DFT results

(2×1)-reconstructed Si(100) surface with each dimer atom capped by a single H, etch step (*Si)2(*SiH)SiH + HCl(g) → (*Si)2SiHCl + *SiH2 (HCl breaking the Si-Si dimer bond; doped with As; As in place of a subsurface Si, two bonds from the site), in-plane cell area of 1.18 nm² by r2SCAN+rVV10 → change in the cell's outward dipole (at the transition state, from the surface before the step) -0.66 e Å, Hirshfeld charge of the reacting Cl atom (at the transition state) -0.20 e, Hirshfeld charge of the reacting H atom (at the transition state) -0.02 e
second transition state in the aqueous cleavage of the Hf-N bond of Hf(OH)3-NH2 (a cluster model of the oxidised surface of a nitride of Hf) by HCl, 3 further explicit waters, etchant at 1 mol/L, its parts already together, a path on which the metal first binds the new group; at this point: Hf-N breaks and H transfer by B3LYP-D4/C-PCM → Hf-N distance (bond to the leaving group) 3.179 Å, magnitude of the imaginary frequency 146 cm-1
reaction Zn(C2H5)(acac)* → Zn(acac)* + C2H5* on Ni(111), acac: acetylacetonate by rev-vdW-DF2 (remark: this method puts whole depositions too far uphill) → reaction energy (each species adsorbed separately) -0.17 eV
orthorhombic (Pca2_1) Hf0.5Zr0.5O2(001) ferroelectric capacitor with Pt(110) electrodes at zero bias, 8 cation planes thick, ordered alloy, fcc Pt strained to fit the film, abrupt single-domain model, polarization counted from cubic fluorite, polarized from bottom to top, with one O vacancy in the outermost layer at the top interface, one per 79 Å², neutral cell, planes counted from the interface that the polarization points away from by r2SCAN+rVV10 (remark: not checked against measurements; the electrode is strained by up to 5.7%; an electrode reconstructed) → defect-induced band shift relative to the Fermi level in cation plane 1 -0.02 eV, defect-induced band shift relative to the Fermi level in cation plane 2 -0.04 eV, defect-induced band shift relative to the Fermi level in cation plane 3 -0.05 eV, defect-induced band shift relative to the Fermi level in cation plane 4 -0.07 eV, defect-induced band shift relative to the Fermi level in cation plane 5 -0.09 eV, defect-induced band shift relative to the Fermi level in cation plane 6 -0.12 eV
clean Si(001)-(2×1) with one subsurface As atom just below the reaction site, reaction Si2H6(g) → Si2H5* + H* (dissociative adsorption) at the two atoms of one dimer (bare Si and bare Si), surface supercell of 2.36 nm² by RPBE//r2SCAN+rVV10 (remark: r2SCAN+rVV10 missed its lab check on barriers; a lower path may exist; its electronic state is in doubt) → activation barrier (from the adsorbed state) 0.36 eV, transition-state energy (relative to the separated reactants) 0.55 eV, reverse barrier 1.99 eV, overall barrier (largest rise from any state to a later one) 0.55 eV
single Ir atom on freestanding 1H-MoS2 monolayer with one S vacancy in the top S layer by rev-vdW-DF2 on r2SCAN+rVV10 geometries (remark: the same calculation in r2SCAN+rVV10 missed its lab check) → binding energy (at its deepest site, against the free atom, positive if bound) 5.62 eV, energy relative to the free atom (at the transition state for passing through) -1.39 eV, energy relative to an adatom on the pristine sheet (at its deepest site) -2.17 eV, energy relative to an adatom on the pristine sheet (at the transition state for passing through) 2.06 eV
TiN(111), with a full layer of O in the places of the next N, and H on one O in three, carrying the product of Mo(CO)6 → Mo(CO)5* + CO, reaction Mo(CO)5* + H2 → MoH(CO)5* + H* (with that H on an atom that held the fragment), surface cell area 0.93 nm², p = 10 Pa by transition-state theory on rev-vdW-DF2//r2SCAN+rVV10 (remark: not checked against measurements; the precursor's own reaction is doubtful; the saddle may be that of another motion; with estimated vibrations) → log10 of the rate constant of the reaction from the adsorbed state in s⁻¹ (250 °C) 6.5
GaN, ruthenium incorporated on the gallium sublattice by DD-RSH-CAM (remark: a lower state may be missing; a charge may not be stable) → zero phonon line (hole capture at charge 0) 2.77 eV, relaxation energy (hole capture at charge 0) 0.66 eV, mean phonon energy (hole capture at charge 0) 75 meV, lower bound on the Huang Rhys factor (hole capture at charge 0) 8.8, classical barrier to nonradiative capture (hole capture at charge 0) 1.68 eV, emission peak if radiative (hole capture at charge 0) 2.11 eV
bare (0001) face of ruthenium, MoCl5 adsorbed on a full inhibitor layer of butanethiol (bound by BuSH → C4H9S* + ½ H2; 5.7 per nm²), less one molecule per cell,, surface cell area 1.57 nm², p = 10 Pa by transition-state theory on rev-vdW-DF2//r2SCAN+rVV10 (remark: not checked against measurements; it binds more strongly between the inhibitors; the adsorbed precursor is ionized, so this holds only at about one per cell; with estimated vibrations) → log10 of the equilibrium fractional coverage by the intact molecule, ignoring reactions (400 °C) -1.4
gas-phase conversion of SiCl(CH3)3 to SiCl2(CH3)2 via protonolysis by HCl with release of CH4 by ωB97X-D3(BJ) → activation entropy at 298 K and 1 bar (from separated reactants, singlet path) -144.6 J/(mol K), zero-point contribution to the activation enthalpy (from separated reactants, singlet path) 6.9 kJ/mol
perovskite-phase SrZrO3 with Ba occupying 6 of the Sr sites in 8 formula units, single quasirandom supercell, lattice fixed at its zero-stress parameters, P21/m phase, a ≤ b ≤ c in pseudocubic notation, single-domain state at 0 K by r2SCAN+rVV10 with PBEsol's Born charges and ε∞ (remark: not checked against measurements; its symmetry isn't settled) → permittivity between fields of ±1 MV/cm (along a) 48.7, polarization induced by 1 MV/cm (along a) 4.22 μC/cm², energy density stored at 1 MV/cm (along a) 2.11 J/cm³
B2 MgY (#221) by PBEsol + Boltzmann transport with electron-phonon scattering (remark: the same calculation in r2SCAN missed its lab check on Hall coefficients for a constant mean free path; may not be converged) → ordinary weak-field Hall coefficient at 295 K (negative if electron-like) 0.003 ×10⁻¹⁰ m³/C